Te₂Ti₃ in No. 139, two-dimensional (2D) nanosheet, 1 ML
functional: HSE06+D3(BJ)
remark: doubtful: it includes the strain energy of another functional's geometry
formation energy from the elements: -0.46 eV atom⁻¹